Relaxed structures from a DFT study of interstitial H near the interface of Si3N4 on Si(111)

They can include metastable forms and reference structures, such as a clean host or a free molecule. Learned potentials proposed many of the starting structures, and made any amorphous part.

A periodic cell (H51N166Si344, charge +1), relaxed in HSE06:
561
Lattice="11.5491 13.3358 0 -11.5491 13.3358 0 -0.9832 0.6514 26.3475" pbc="T T T"
Si 1.615 3.392 0.494
Si -4.109 6.506 0.455
Si -0.398 6.689 0.465
Si 1.616 16.721 0.497
Si -4.107 19.838 0.46
Si -0.394 20.014 0.477
Si 3.616 6.925 0.568
Si 3.62 20.256 0.567
Si -5.856 10.204 0.715
Si 1.786 10.186 0.65
Si 5.697 10.203 0.721
Si -0.322 13.647 0.731
Si 11.231 13.651 0.726
Si -6.262 16.935 0.707
Si 5.288 16.936 0.707
Si 1.791 23.514 0.667
Si -8.054 13.526 0.772
Si 3.498 13.522 0.772
Si -2.223 10.235 0.926
Si -2.215 23.568 0.933
Si -2.193 3.388 0.992
Si -2.198 16.717 0.993
Si -4.058 13.519 1.149
Si 1.649 5.689 1.185
Si 7.494 13.521 1.155
Si 1.654 19.018 1.188
Si -0.225 9.001 1.259
Si -0.221 22.327 1.275
Si 7.487 8.849 1.394
Si -4.067 8.851 1.392
Si -7.855 9.097 1.458
Si 3.689 9.103 1.45
Si -9.968 12.397 1.492
Si -6.079 12.403 1.547
Si 1.582 12.398 1.492
Si -6.098 19.099 1.526
Si 5.454 19.098 1.528
Si -2.212 5.667 1.589
Si 5.474 12.403 1.551
Si -8.057 15.723 1.569
Si 3.495 15.72 1.569
Si -4.28 15.812 1.607
Si 7.273 15.816 1.606
Si -2.213 18.996 1.595
Si -0.216 2.413 1.715
Si -0.218 15.747 1.717
Si -2.112 12.422 1.799
Si 9.443 12.423 1.798
Si 1.673 5.693 3.667
Si -0.22 9.017 3.714
Si 1.675 19.027 3.67
Si -0.219 22.35 3.726
Si -4.096 8.982 3.793
Si 7.455 8.982 3.796
Si 3.64 9.057 3.812
Si 3.642 22.39 3.818
Si -2.192 5.716 3.929
Si -9.915 12.398 3.864
Si -6.062 12.411 3.887
Si 1.634 12.399 3.863
Si 5.489 12.412 3.891
Si -7.99 15.728 3.914
Si 3.561 15.727 3.914
Si -4.159 15.758 3.944
Si 7.393 15.76 3.944
Si -2.193 19.049 3.933
Si -6.034 19.087 3.889
Si 5.517 19.087 3.891
Si -0.239 2.385 4.025
Si -0.241 15.72 4.026
Si -2.12 12.393 4.079
Si 9.432 12.393 4.08
Si 1.697 7.908 4.532
Si 1.7 21.241 4.539
Si 3.571 4.623 4.632
Si -2.144 7.953 4.618
Si -4.123 11.25 4.598
Si 7.429 11.25 4.598
Si -7.973 11.273 4.612
Si 3.576 11.275 4.611
Si 3.573 17.958 4.634
Si -2.144 21.286 4.623
Si -0.227 4.632 4.652
Si -6.019 7.957 4.68
Si 5.528 7.958 4.675
Si -0.212 11.212 4.682
Si -9.874 14.595 4.745
Si -6.061 14.626 4.707
Si -2.214 14.642 4.747
Si 1.675 14.596 4.744
Si 5.492 14.628 4.708
Si 9.337 14.643 4.747
Si -4.127 17.964 4.714
Si -0.226 17.967 4.654
Si 7.425 17.965 4.714
Si -0.21 24.548 4.688
Si 1.692 7.91 6.926
Si 1.694 21.246 6.933
Si -0.256 4.611 7.018
Si -2.17 7.942 6.982
Si -6.033 7.958 7.032
Si 5.515 7.957 7.028
Si -7.96 11.276 6.957
Si -4.139 11.279 6.972
Si -0.236 11.272 7.021
Si 3.589 11.277 6.954
Si 7.413 11.279 6.972
Si -7.963 17.938 7.019
Si -0.257 17.947 7.019
Si 3.587 17.939 7.021
Si -2.17 21.278 6.987
Si -0.234 24.608 7.027
Si -4.106 4.619 7.057
Si -9.873 14.609 7.091
Si -6.04 14.625 7.057
Si -2.214 14.621 7.094
Si 1.676 14.61 7.088
Si 5.512 14.627 7.058
Si 9.338 14.621 7.095
Si -4.109 17.954 7.057
Si 1.688 10.144 7.712
Si -2.198 10.177 7.708
Si -2.196 23.513 7.712
Si 1.69 23.48 7.721
Si -4.11 6.844 7.791
Si -0.234 6.829 7.756
Si 3.603 6.811 7.797
Si -6.051 10.189 7.799
Si 5.499 10.188 7.795
Si -11.812 13.514 7.844
Si -7.941 13.472 7.8
Si -0.263 13.515 7.837
Si 3.61 13.473 7.795
Si 1.655 16.85 7.849
Si 3.606 20.147 7.803
Si -4.112 20.18 7.791
Si -0.234 20.165 7.76
Si -2.188 3.501 7.864
Si 1.654 3.513 7.85
Si -4.144 13.49 7.863
Si 7.407 13.49 7.863
Si -6.02 16.849 7.858
Si -2.19 16.837 7.863
Si 5.531 16.851 7.86
Si -2.204 10.179 10.031
Si 1.682 10.178 10.034
Si -2.202 23.516 10.035
Si 1.683 23.515 10.044
Si -4.136 6.83 10.14
Si -0.237 6.817 10.104
Si -7.925 13.464 10.134
Si 3.624 13.465 10.127
Si -4.136 20.165 10.139
Si -0.236 20.154 10.107
Si -2.206 3.477 10.242
Si 1.64 3.518 10.228
Si 3.62 6.783 10.165
Si -6.058 10.19 10.163
Si 5.492 10.188 10.159
Si -11.809 13.551 10.216
Si -0.261 13.552 10.207
Si -5.987 16.844 10.243
Si -2.208 16.813 10.24
Si 5.563 16.849 10.246
Si 1.64 16.856 10.225
Si 3.622 20.122 10.172
Si -4.155 13.483 10.257
Si 7.397 13.483 10.257
Si -0.258 9.076 10.71
Si -0.257 22.414 10.717
Si 3.554 9.024 10.824
Si -4.107 9.066 10.836
Si -7.943 15.696 10.834
Si 3.607 15.697 10.827
Si -4.105 22.402 10.834
Si 3.555 22.362 10.837
Si -2.196 5.738 10.869
Si -9.861 12.395 10.88
Si -2.181 12.367 10.876
Si 1.687 12.394 10.865
Si 9.368 12.367 10.886
Si -2.195 19.074 10.869
Si 1.679 5.755 11.008
Si 1.68 19.092 11.01
Si -0.282 2.441 11.123
Si -6.081 12.364 11.112
Si 5.469 12.363 11.104
Si -0.282 15.778 11.116
Si -6.003 19.058 11.098
Si 5.548 19.062 11.108
Si -4.108 15.684 11.16
Si 7.442 15.684 11.157
Si -0.293 9.081 12.998
Si -0.293 22.419 13.006
Si 3.463 9.043 13.135
Si -7.951 15.694 13.132
Si 3.595 15.698 13.124
Si -2.2 5.802 13.189
Si -4.162 9.083 13.154
Si -2.182 12.346 13.197
Si 9.368 12.344 13.21
Si -9.891 12.455 13.218
Si 1.656 12.454 13.2
Si -2.201 19.137 13.189
Si -4.159 22.416 13.153
Si 3.464 22.386 13.15
Si 1.766 5.804 13.397
Si 1.766 19.146 13.399
Si -6.159 12.324 13.549
Si 5.387 12.325 13.54
Si -5.958 19.065 13.54
Si -0.305 2.568 13.562
Si -4.09 15.642 13.636
Si 7.462 15.644 13.633
Si -0.307 15.906 13.553
Si 5.592 19.076 13.554
Si -2.195 8.043 13.873
Si -0.213 11.256 13.877
Si -2.194 21.377 13.879
Si -0.212 24.593 13.894
Si -6.124 8.099 13.999
Si 5.426 8.083 13.971
Si 7.433 11.248 14.012
Si -4.11 11.251 14.012
Si -9.885 14.707 14.036
Si 1.66 14.704 14.02
Si 1.516 8.063 14.066
Si 3.376 11.123 14.149
Si -7.909 17.821 14.087
Si 3.64 17.825 14.083
Si 1.518 21.404 14.073
Si -0.261 5.032 14.204
Si -8.17 11.126 14.173
Si -0.259 18.37 14.203
Si -3.917 4.652 14.337
Si -2.029 14.402 14.286
Si 9.522 14.399 14.3
Si -6.235 14.556 14.338
Si 5.315 14.561 14.323
Si -3.918 17.987 14.333
H -3.922 11.059 15.482
H 7.597 11.051 15.491
N -1.88 8.215 15.592
N -6.17 8.718 15.617
N 5.369 8.671 15.604
N 0.137 11.229 15.618
N -1.885 21.549 15.602
N 0.127 24.561 15.636
N -9.591 14.797 15.743
N 1.957 14.783 15.727
N -8.01 17.225 15.694
N 3.533 17.217 15.686
N -0.551 5.867 15.819
N 1.026 8.433 15.79
N 2.988 10.449 15.796
N -8.561 10.46 15.815
N -1.724 13.584 15.848
H 7.14 15.442 15.8
H -4.448 15.477 15.801
N -0.553 19.209 15.818
N 1.024 21.773 15.795
N 9.821 13.58 15.869
N -3.45 4.779 16.032
H -2.188 9.107 15.963
N -3.46 18.133 16.028
H -2.176 22.453 15.96
N -6.767 14.579 16.069
N 4.78 14.579 16.058
H 6.084 8.275 16.209
H -5.398 8.405 16.199
Si -0.433 7.612 16.306
Si 1.31 10.109 16.305
Si -8.202 15.589 16.31
Si 3.336 15.583 16.297
Si -0.43 20.95 16.307
Si 1.317 23.447 16.321
H -10.015 14.128 16.387
H 1.508 14.141 16.381
Si -1.831 5.003 16.644
Si -7.256 9.581 16.626
Si 4.287 9.558 16.581
Si -0.608 12.4 16.645
Si -1.84 18.346 16.635
H -0.286 3.183 16.685
H -0.295 16.531 16.676
Si -0.601 25.732 16.673
N 7.189 15.544 16.813
N -4.385 15.577 16.811
N -1.256 3.391 16.882
N -1.268 16.733 16.863
Si -2.799 13.37 17.195
Si 8.749 13.381 17.213
N -4.516 13.015 17.272
N 7.02 13.003 17.296
Si 7.124 17.249 17.259
Si -4.439 17.272 17.261
Si -7.511 17.735 17.282
Si 4.036 17.719 17.273
Si -5.608 14.491 17.377
Si 5.932 14.492 17.358
H 3.237 7.639 17.524
H -3.366 7.895 17.533
H 3.462 12.426 17.501
N 5.644 17.896 17.508
N -5.907 17.953 17.512
H 3.237 20.966 17.509
N 5.199 10.6 17.628
H -8.04 12.427 17.582
H -3.365 21.259 17.563
H 2.013 5.44 17.677
N -6.336 10.575 17.682
N -1.894 11.912 17.657
N -10.916 13.052 17.742
N 0.618 13.068 17.723
H 2.022 18.784 17.655
N -1.902 25.254 17.688
N 3.688 8.513 17.788
N 3.66 21.845 17.791
N -8.281 16.221 17.893
N 3.253 16.206 17.882
N 2.952 5.541 18.042
N -0.707 8.159 18.041
N 0.993 10.407 18.012
Si -4.941 11.507 18.04
Si 6.626 11.466 17.969
N 2.958 18.863 18.032
N -0.705 21.495 18.046
N 0.985 23.741 18.024
N -1.986 5.818 18.156
H -11.25 13.886 18.215
H 0.251 13.884 18.206
N -1.993 19.156 18.151
Si -1.891 2.715 18.309
Si -1.903 16.051 18.289
Si -2.276 7.446 18.39
N 3.193 12.184 18.449
N -2.163 14.376 18.431
Si -2.265 20.781 18.393
N -3.702 10.363 18.528
N -8.336 12.158 18.513
N 9.378 14.376 18.457
N -3.368 3.604 18.647
N 7.837 10.374 18.554
N -3.37 16.95 18.643
Si -10 11.936 18.716
Si 1.522 11.952 18.691
H -1.495 5.385 18.928
H -1.527 18.708 18.931
Si 0.086 9.343 19.031
N 5.111 14.745 18.995
N -6.415 14.771 19.017
Si 0.092 22.675 19.039
Si 4.353 11.117 19.081
Si -2.311 11.219 19.132
H 0.158 3.495 19.189
Si -7.1 11.158 19.179
H 0.143 16.856 19.164
Si -2.303 24.563 19.165
Si -7.11 8.385 19.297
Si 4.455 8.374 19.298
N -5.419 8.116 19.373
Si 3.744 15.904 19.446
N -0.595 16.221 19.437
N -5.402 21.461 19.395
N -0.594 2.877 19.462
N 5.859 12.028 19.492
N -5.665 12.065 19.485
H -4.219 14.423 19.538
H 7.311 14.381 19.535
Si -7.777 15.898 19.453
Si -4.204 9.256 19.676
Si 3.085 18.916 19.741
Si -4.162 22.57 19.694
Si 3.09 5.579 19.752
Si -2.862 14.004 19.939
H -9.894 15.062 19.93
H 1.636 15.075 19.924
N -3.072 7.784 19.99
N -1.198 10.164 19.998
Si 8.681 14.011 19.962
N -3.057 21.114 20.01
N -1.21 23.489 20.02
N 3.711 20.462 20.146
Si -3.754 4.183 20.174
N 3.719 7.134 20.151
N 4.137 9.833 20.235
Si -5.966 13.584 20.169
Si 5.571 13.645 20.196
Si -3.75 17.506 20.179
N -4.939 5.418 20.288
N 1.196 9.009 20.343
N -7.424 9.813 20.264
H 6.18 11.435 20.262
N -2.958 12.329 20.308
N -7.474 17.503 20.277
N 4.068 17.494 20.268
N -4.929 18.75 20.302
N 1.53 11.972 20.424
N 8.577 12.331 20.355
N 1.185 22.331 20.352
N 1.541 6.115 20.54
Si -4.714 7.018 20.472
N -10.042 11.959 20.451
N -9.095 15.325 20.499
N 2.445 15.309 20.492
N 1.536 19.436 20.534
Si -4.709 20.345 20.488
Si 2.21 7.695 20.83
H -2.466 7.89 20.809
Si 2.208 21.021 20.83
H -2.448 21.205 20.829
N -2.262 4.526 20.936
N -2.255 17.857 20.935
Si -1.173 3.161 21.032
Si -1.171 16.484 21.011
N -4.341 9.935 21.213
N 7.211 9.981 21.212
N -2.377 15.149 21.153
N 9.161 15.154 21.166
N -4.77 16.572 21.236
N 6.772 16.579 21.227
Si -6.033 17.748 21.232
Si 5.509 17.757 21.222
N 4.404 12.931 21.272
N -7.175 12.963 21.265
Si 1.359 10.494 21.358
Si 1.382 23.811 21.375
Si -8.775 12.513 21.621
Si 2.777 12.519 21.611
N -4.971 13.986 21.563
N 6.565 14.011 21.57
Si -3.81 11.55 21.707
N 0.343 3.926 21.791
Si -1.337 10.109 21.778
Si 7.833 11.553 21.795
N 0.351 17.232 21.79
Si -1.3 23.401 21.802
Si 0.673 5.583 21.909
Si 0.684 18.894 21.906
Si -7.771 9.646 22.032
Si 3.767 9.663 22.029
Si -3.933 15.292 21.973
Si 7.613 15.319 21.985
N -5.006 7.354 22.145
Si -9.459 15.301 22.211
Si 2.077 15.309 22.21
N -5.01 20.703 22.153
N -8.792 10.937 22.337
N 2.741 10.944 22.32
N 2.74 8.275 22.373
N 2.728 21.6 22.374
Si -2.11 5.047 22.524
N -0.832 6.214 22.526
Si -4.936 8.977 22.544
N 0.151 10.45 22.507
Si -2.108 18.364 22.527
N -0.818 19.52 22.535
Si -4.939 22.325 22.545
N 0.179 23.735 22.532
N -2.427 11.174 22.593
Si -6.056 13.14 22.57
Si 5.512 13.146 22.59
N -2.358 24.478 22.649
N -1.931 8.707 22.752
N -9.114 13.681 22.77
N 2.45 13.688 22.754
N -1.925 22.005 22.76
N -6.345 18.327 22.876
N 5.197 18.325 22.87
N 5.098 9.602 23.037
N -5.018 11.889 22.999
N 6.587 11.919 23.025
H 2.613 5.498 23.111
N -6.461 9.545 23.062
H 2.634 18.819 23.089
N 0.611 15.248 23.196
N -10.935 15.265 23.187
N 3.342 16.035 23.25
N -3.48 5.512 23.324
N 1.695 5.902 23.283
N -8.203 16.033 23.253
N -3.474 18.855 23.323
N 1.714 19.211 23.275
N -1.592 3.602 23.38
Si -5.078 6.114 23.391
N -1.594 16.933 23.393
Si -5.074 19.448 23.399
Si 0.109 3.53 23.489
Si 0.104 16.851 23.493
Si -1.06 7.487 23.652
N -3.731 15.234 23.669
N 7.817 15.243 23.675
Si -1.046 20.785 23.666
Si 1.979 7.557 23.776
Si -2.639 9.931 23.785
Si 1.992 20.866 23.774
Si -2.613 23.217 23.815
N -6.577 13.909 24.013
N 4.973 13.912 24.017
Si -8.242 14.417 24.031
Si 3.306 14.422 24.028
Si -7.142 17.19 24.009
Si 4.402 17.195 24.006
N 0.432 8.223 24.123
N -4.255 9.538 24.075
Si -5.599 10.654 24.067
Si 5.974 10.672 24.078
N 0.443 21.518 24.143
N -4.248 22.872 24.071
Si 0.191 9.957 24.169
Si 0.215 23.25 24.194
Si -2.409 2.674 24.587
Si -5.184 14.862 24.564
Si 6.367 14.871 24.574
Si -2.417 15.996 24.587
N -1.374 10.174 24.901
Si 0.596 15.045 24.905
Si -10.95 15.055 24.897
N -5.935 16.322 24.879
N 5.609 16.326 24.879
N -1.354 23.449 24.932
Si -3.182 5.709 25.006
H 3.911 7.969 24.973
H -9.514 11.18 24.978
H 2.026 11.204 24.964
Si -3.181 19.035 25.01
H 3.915 21.308 24.971
N -1.856 6.882 25.129
N -1.853 20.202 25.141
N 0.634 3.497 25.159
N -4.804 6.453 25.153
N 2.967 7.659 25.172
H -6.593 12.249 25.219
H 4.974 12.259 25.233
N 0.636 16.822 25.163
H -5.25 16.993 25.222
H 6.289 17.002 25.224
N -4.8 19.789 25.156
N 2.976 20.981 25.172
N -1.187 1.476 25.347
N 1.133 10.838 25.262
H -1.414 11.096 25.315
H -8.179 18.896 25.326
H 3.379 18.904 25.326
N 1.143 24.149 25.28
H -1.4 24.373 25.341
N -6.48 11.248 25.379
N 5.088 11.256 25.384
N -9.38 14.336 25.383
N 2.173 14.328 25.381
N -1.189 14.803 25.352
N -7.662 18.029 25.395
N 3.886 18.031 25.396
N -2.987 4.041 25.59
H -3.877 13.324 25.61
H 7.683 13.335 25.613
N -2.997 17.367 25.591
H -3.4 11.272 25.836
H 8.171 11.262 25.837
N -4.47 14.102 25.866
N 7.077 14.101 25.87
